BaAg2SnSe2S2 (space group C2), holes by r2SCAN+SOC (remark: The undoped crystal's own electrons and holes change the coefficient by 10 μV/K or more up to 10¹⁸ per cm³ at 900 K, and the second set's often at heavier doping and lower temperature too. Those values hang on the gap, and on giving electrons and holes the same relaxation time. r2SCAN usually makes a gap too narrow. HSE06 gives these bands a gap of 1.14 eV) → peak relaxation-time-normalized power factor at 300 K 2.9 ×10¹⁰ W/(m K² s), peak relaxation-time-normalized power factor at 600 K 8.0 ×10¹⁰ W/(m K² s), peak relaxation-time-normalized power factor at 900 K 14 ×10¹⁰ W/(m K² s)
triclinic Sr3Si2B6O16 (space group P-1), hole transport by r2SCAN+SOC (remark: The holes are so heavy that they may hop rather than move in bands, which the calculation assumes) → peak relaxation-time-normalized power factor at 300 K 8.3 ×10¹⁰ W/(m K² s), peak relaxation-time-normalized power factor at 600 K 9.0 ×10¹⁰ W/(m K² s), peak relaxation-time-normalized power factor at 900 K 8.0 ×10¹⁰ W/(m K² s)